Q: What does SevenNet-l3i5 (machine-learned potential) give for Ge2IrPd2SiTi3 (Amm2)?
A: The heat of formation is -0.78 eV per atom.

Task: estimate the r2SCAN meta-GGA result for calcium bismuth oxide (Ca6Bi2O) (Fm-3m).
Answer: cell volume per atom 27.4 Å^3/atom

Q: What does HSE06+D3 give for ClH2ISi (Pna2_1)?
A: The cell volume per atom is 26.3 Å^3/atom.

Task: estimate the SCAN result for chromium niobium tungsten nitride (Cr2NbWN4) (P3m1).
Answer: mean density of states in a window of roughly ±0.2 eV centred on EF 0.366 states/eV per atom

Q: What does DFT (PBEsol) give for the Pu-Lu-Co compound Pu4LuCo3 (I4/mcm) (remark: doubtful)?
A: The cell volume per atom is 18.6 Å^3/atom.

Q: What does DFT (PBEsol) give for Li4MnO12P3V (P1)?
A: The bulk modulus is 86 GPa.

Q: What does r2SCAN meta-GGA give for tantalum disilicide (C2/m) (-3% [001] uniaxial strain, lateral dimensions fixed)?
A: The calculated band gap is 0.00 eV.
In experiments on unstrained TaSi2 (P6222), the band gap is 0 eV (a metal, no gap).

Task: estimate the HSEsol result for strontium lanthanum silver selenide (SrLaAgSe3) (C2/m) ((010) in-plane biaxial strain of -1.5%).
Answer: calculated lowest direct band-gap energy E_dir 1.703 eV

Task: estimate the r2SCAN meta-GGA result for hafnium niobium aluminum carbide (Hf5NbAl2C4) (P3m1).
Answer: mean density of states in a window of roughly ±0.4 eV centred on EF 0.261 states/eV per atom

Q: What does HSE06 hybrid DFT give for Ag2BaO3SeSi (Cmm2)?
A: The heat of formation is -1.60 eV per atom.

Q: What does PBEsol+DMFT give for the Pd-Au-Bi compound Pd2AuBi4 (R-3m) (at 3 GPa)?
A: The long-time d-shell moment in the paramagnet (maximum over sites) is 0.015 Bohr magnetons, the instantaneous d-shell moment (maximum over sites) is 0.689 Bohr magnetons and the quasiparticle mass renormalization is 1.007.

Q: What does r2SCAN+D3(BJ) give for SSeSi (P-4m2) (lattice parameters set to GeSeS values)?
A: The bulk modulus is 26 GPa.

Task: estimate the DFT (PBEsol) result for AlBaFSi (P4/nmm).
Answer: heat of formation -1.68 eV per atom

Task: estimate the optB88-vdW result for C16H22N2O4S (P1) (at 4 GPa).
Answer: hole effective mass mh* harmonically averaged over directions 0.804 m_e

Task: estimate the r2SCAN+D3(BJ) result for orthorhombic benzene (C6H6) ((010) in-plane biaxial strain of +2.25%).
Answer: electron effective mass 1.80 m_e

Task: estimate the DFT-LDA result for the Co-Pt compound CoPt4 (I4/mmm) (treated as non-magnetic).
Answer: mean density of states in a window of roughly ±0.4 eV centred on EF 1.724 states/eV per atom

Task: estimate the HSE06 hybrid DFT result for the Ta-Co compound Ta3Co5 (Cmmm) (at 16 GPa).
Answer: mean density of states in a window of roughly ±0.2 eV centred on EF 0.330 states/eV per atom

Q: What does r2SCAN meta-GGA give for ordered La2Ru2Al0.5Ga0.5 (C2) ((100) in-plane biaxial strain of -1.2%)?
A: The first-shell Ru bond distance (max.) is 3.241 Å and the strain component in the direction normal to (100) is 1.455 %.

Task: estimate the evGW@r2SCAN result for ordered Ba0.5Ca0.5TiO3 (Pmm2) ((100) in-plane biaxial strain of +1.2%).
Answer: calculated band gap 5.23 eV

Q: What does DFT (PBEsol) give for CHfN3Ti3 (P4/mmm)?
A: The mean density of states in a window of roughly ±0.2 eV centred on EF is 0.372 states/eV per atom, the shear modulus (VRH average) is 195.8 GPa, the Hill Young's modulus EH is 476.9 GPa, the second-order elastic constant C11 is 617.5 GPa, the second-order elastic constant C12 is 123.1 GPa and the second-order elastic constant C13 is 127.0 GPa.

Task: estimate the optB88-vdW result for AuBi2F8 (C2/m).
Answer: mean density of states in a window of roughly ±0.4 eV centred on EF 0.089 states/eV per atom

Q: What does r2SCAN meta-GGA give for the Hg-Sn-Bi compound HgSnBi2 (P4/mmm)?
A: The crystallographic density Dx is 9.910 g cm⁻³, the unit-cell parameter a is 4.013 Å, the unit-cell edge length c is 7.672 Å and the average distance from the Hg site to its 10 nearest neighbors is 3.662 Å.

Q: What does r2SCAN meta-GGA give for sodium actinium lead sulfide (NaAcPb2S4) (Cmme)?
A: The hole effective mass mh* harmonically averaged over directions is 0.562 m_e and the ΔE relative to the I4/mmm configuration is 21.40 meV per atom.

Q: What does SevenNet-l3i5+D3(BJ) (machine-learned potential) give for Ga2Mg2S2Se3 (P-3m1)?
A: The second-order elastic constant C44 is 15.65 GPa and the Hill-averaged Poisson ratio is 0.282.